First-principles data

According to r2SCAN on r2SCAN+rVV10 geometries, a C atom (in C4H12NSi; bonded to 3 H and N; one of 2 alike) of reacted SiMe3(NMe2) (split into C4H12NSi (on Ir and O) and CH3 (on O)) on p(2×2)-O/Ir(111) (0.25 ML, fcc hollow) (adsorption density 0.98 nm⁻²) (remark: other products may be lower) has an initial-state Bader charge of C (no core hole) of 0.28 e, a C Bader charge (core-hole state, incl. hole charge) of -0.83 e and a core-hole-induced increase in the adsorbate's Bader electron count (overestimates CT) of 0.37. According to scalar-relativistic CCSD(T), the La–W pair (neutral atoms, isolated) (head-on impact, CM-frame energies, lowest electronic state obtained) (remark: not checked against measurements) has a r_min(E = 1000 eV) of 0.759 Å. According to HSE06-D3(BJ)//r2SCAN+rVV10 with a CCSD(T) cluster correction, the etch step (*Si)2(*SiCl)Si• + Br2(g) → (*Si)2(*SiCl)SiBr + Br(g) (the dangling bond taking Br from Br2) on Si(100)(2×1)-Cl, one Cl atop each dimer atom (cell area 1.18 nm²) (remark: not checked against measurements; without the halogen atom's spin-orbit coupling) has a net reaction energy including product desorption, relative to the separated reactants of -1.57 eV and a ΔE_rxn (separated reactants → adsorbed products, before desorption) of -1.71 eV. At the HSE06 (relaxed in HSE06) level, the N_O defect in amorphous InGaZnO4 (host O site with Ga/Zn/In/In neighbours originally at 1.90/2.13/2.18/2.25 Å) (remark: a learned potential made the glass; not checked against measurements, and a related check on crystals missed; one site in one model) shows a donor ionization energy (0/+1) of 0.96 eV, an Ec − ε(-1/0) of 1.04 eV, an ε(-1/+1) − Ev of 1.64 eV, an ε(0/+1) − Ev of 1.67 eV and an acceptor ionization energy (-1/0) of 1.60 eV. At the ωB97X-D3(BJ) level, the transition state of the gas-phase oxidative addition Rh(C2H4)Cp + NH3 → RhH(C2H4)(NH2)Cp (singlet path) shows an absolute value of the imaginary frequency of 973 1/cm and a Σq_Hirshfeld (atoms of reactant 1) of 0.15 e. At the r2SCAN+rVV10//rev-vdW-DF2 level, NCCN* on Ru(10-15) (remark: the same calculation in rev-vdW-DF2 missed its lab check) shows a formation energy relative to NH3(g), CH4(g) and H2(g) of 3.85 eV. According to harmonic transition-state theory on optB88-vdW//rev-vdW-DF2, the surface reaction Al(CH3O)Cl_ads → AlCl_ads + CH3O_ads on Al3Ta(110), Al termination (remark: the same calculation in rev-vdW-DF2 missed its lab check on barriers; the saddle has no imaginary mode on a rigid slab) has a log10 of the forward rate coefficient in s⁻¹ at 200 °C of 4.4, a log10 of the forward rate coefficient in s⁻¹ at 300 °C of 5.9, a log10 of the forward rate coefficient in s⁻¹ at 400 °C of 6.9 and a common logarithm of the rate constant of the back reaction in s⁻¹ per site, at 300 °C and unit coverages of 12.1. According to r2SCAN-D4//ωB97X-D3(BJ), the gas-phase dissociation Ir(OMe)3 → Ir(OMe)2 + OCH3 (remark: not checked against measurements; a ground state's spin is unsure) has a BDE(0 K) of 2.81 eV. According to LAK ΔSCF on r2SCAN geometries, a Ga atom (neighbours O at 1.81, 1.83 and 1.85 Å; H at 1.64 Å; nearest metal Ga at 2.99 Å; 1.63 Å from the defect) at an O vacancy holding one H (charge +1; as H on metal; the missing O was bonded to 2 In and 1 Ga; nearest metals Ga at 1.6 Å, In at 2.1 Å, In at 2.9 Å, In at 3.1 Å and Ga at 3.2 Å) in amorphous indium gallium zinc oxide with an atomic ratio of In:Ga:Zn = 4:2:3 (remark: not checked against measurements; a learned potential made the glass; without the cell's charged background, about 0.2 eV higher per unit of positive charge) has a Ga 2p binding energy relative to the average for gallium in the defect-free film of 0.18 eV. At the r2SCAN level, N at the Σ11 (332)[1-10] symmetric tilt grain boundary in bcc Mo (one solute atom per 0.93 nm²) (remark: only its sign was checked against measurements) shows a Rice-Wang change in work of separation per solute atom, solute at its most stable site on either fracture surface (negative if embrittling) of -0.14 eV and a change in work of separation per unit area (solute at its most stable site on either fracture surface) of -0.02 J m⁻². According to ωB97M-V/SMD//B3LYP-D4, aqueous Si-N acid hydrolysis of Si(OH)3-NHSi(OH)3 (SiN cluster model) with H3O⁺ (with 3 extra explicit water molecules and 1 M etchant, via an associative route) (remark: this method missed its lab check) has a reactant complex (RC) electronic energy relative to infinitely separated reactants of -57.6 kJ mol⁻¹, an electronic energy of TS1 (Si–O bond formation) relative to the isolated reactants of -39.6 kJ mol⁻¹, a ΔE_elec of the intermediate (adduct) vs. separated reactants of -57.5 kJ mol⁻¹, an electronic energy ΔEel of the second TS (H transfer with rupture of the Si–N bond) referenced to the infinitely separated reactants of -41.4 kJ mol⁻¹ and an electronic energy change from the isolated reactants to the product complex of -118.3 kJ mol⁻¹. According to r2SCAN+rVV10, the reaction CuCl2(py)* → CuCl2(py)(g) (py = pyridine) at the added Cu atom (originally bonded to 3 Cu) on Cu(111) with an adatom (cell area 1.37 nm²) (remark: not checked against measurements; a state may be metastable) has an energy change on desorption of the etch product of 3.32 eV. According to optB88-vdW//r2SCAN+rVV10, the reaction Hf(NMe2)4 → C8H23HfN4* + H* (by C-H scission; Hf(NMe2)4 = tetrakis(dimethylamido)hafnium) at a full inhibitor layer of acetic acid (bound by AcOH → C2H3O2* + ½ H2; 6.8 per nm²) on bare Co(0001) slab (supercell area of 1.47 nm²) (remark: not checked against measurements; the inhibitors move aside, over an unknown barrier) has an ETS relative to the separated reactants of 1.07 eV and an activation barrier relative to the adsorbed state of 1.89 eV. According to a collision-limit estimate on r2SCAN-D4//PBE0-D3(BJ) with Lindemann falloff, the gas-phase reaction CH3CHNC(CH3)NC(CH2)CH3 → CH3CHNCNC(CH2)CH3 + CH3 (remark: not checked against measurements) has a lg(k_upper / s⁻¹) at 300 °C, 100 Pa of N2 of -6.7. At the B2GP-PLYP-D3(BJ)//ωB97X-D3(BJ) level, the gas-phase ion-pair formation e⁻ + SiI(NMe2) → Si(NMe2)⁺ + I⁻ + e⁻ (remark: not checked against measurements) shows a reaction threshold energy from thermochemistry at 0 K of 6.45 eV. At the transition-state theory on r2SCAN+rVV10 level, the reaction Ru(chd)(CO)2* + H2 → RuH(CO)2(chd·H)* (and then RuC8H10O2 leaves to the gas) on methylated amorphous SiO2 (a model of SiOCH), with 2.8 Si-CH3 and 1.4 OH per nm², carrying the product of Ru(chd)(CO)3 → Ru(chd)(CO)2* + CO (1.45 nm² cell, gas at 10 Pa) (remark: not checked against measurements; one patch of a glass that a learned potential made; the slab may have a lower form) shows a lg(A/s⁻¹) for the forward reaction of the adsorbed reactant, T = 250 °C of 9.8 and a log k (base 10, k in s⁻¹) for the surface reaction from the adsorbed state at 250 °C of 6.5. According to RPBE + defect scattering theory, a P_Si center in titanium silicide (TiSi2) (space group Fddd) (a shortest, b intermediate, c longest) (remark: not checked against measurements) has an isotropic average of the dilute-limit defect resistivity per at.% of 1.65 μΩ cm per at.%. At the binary-encounter-Bethe (BEB) theory on Hartree-Fock orbitals with an ωB97M-V threshold level, gaseous Ir(O2CH)2 (name: bis(formato)iridium) (remark: not checked against measurements; Hartree-Fock's electronic state may differ from DFT's) shows a σ_ion (total, electron impact, 10 eV) of 0.0800 Å², a σ_ion (total, electron impact, 12 eV) of 0.360 Å², a σ_ion (total, electron impact, 15 eV) of 1.32 Å², a σ_ion (total, electron impact, 20 eV) of 3.65 Å², a σ_ion (total, electron impact, 30 eV) of 7.89 Å² and a σ_ion (total, electron impact, 50 eV) of 12.0 Å². At the B2GP-PLYP-D3(BJ)//ωB97X-D3(BJ) level, the gas-phase dissociative electron attachment e⁻ + InHMe2 → InHMe + CH3⁻ (remark: not checked against measurements) shows a reaction threshold energy from thermochemistry at 0 K of 2.71 eV. At the a collision-limit estimate on r2SCAN-D4//PBE0-D3(BJ) level, the gas-phase reaction Al(tBu)3 → Al(tBu)2 + tBu (remark: not checked against measurements) shows a common logarithm of an upper bound on the high-pressure-limit rate constant in s⁻¹ at 200 °C of -5.2, a common logarithm of an upper bound on the high-pressure-limit rate constant in s⁻¹ at 300 °C of -0.6 and a common logarithm of an upper bound on the high-pressure-limit rate constant in s⁻¹ at 400 °C of 2.6. According to r2SCAN ΔSCF, an O atom (neighbours Ga at 1.81 Å (which has 4 O), Zn at 1.91 Å (4 O), Zn at 1.94 Å (4 O); 3.72 Å from the defect) at an O vacancy holding one H (charge +1; as H on metal; the missing O was bonded to 2 Ga and 1 Zn; nearest metals Ga at 1.7 Å, Zn at 2.9 Å, Ga at 3.0 Å, Zn at 3.4 Å and Zn at 3.4 Å) in a-GaZnO (Ga:Zn = 1:2) (remark: not checked against measurements; a learned potential made the glass; without the cell's charged background, about 0.2 eV higher per unit of positive charge) has an O 1s binding energy relative to the average for oxygen in the defect-free film of 0.13 eV. At the r2SCAN level, the Σ15 (5-12)[11-2] symmetric tilt grain boundary in fcc Rh (remark: this method missed its lab check) shows a grain boundary energy per unit area of 1.538 J m⁻² and an area-normalised excess volume of 0.33 Å. According to r2SCAN+rVV10 with PBEsol's Born charges and ε∞, a rutile TiO2/SnO2 (110) superlattice (1 and 1 cation planes in turn, stress-free, space group Pm, the ideal rutile cell's axes a ≤ b, single domain at 0 K and fixed strain) (remark: this method missed its lab check; the cell is polar, so this may be a frozen ferroelectric's response; undoped rutile TiO2 comes out much too soft) has a mean static dielectric constant ε0 of 50.8, a static permittivity ε⊥ perpendicular to the layers of 22.8, a total (electronic + ionic) dielectric constant along a of 23.0, a static permittivity in the b direction of 23.0 and a total (ionic + electronic) dielectric constant in the c direction of 106. At the B3LYP-D4/C-PCM with no outer waters level, [Sn(C2H8N2)(H2O)2]2+ in water (distorted seesaw, singlet, ligand bound by 2 amine N; ligand, in any protonation state: ethylenediamine) shows a shortest bond length from Sn to the ligand's amine N of 2.318 Å, a longest bond length from Sn to the ligand's amine N of 2.323 Å, a minimum Sn–O(H2O) bond distance of 2.500 Å and a longest Sn–water bond distance of 2.517 Å.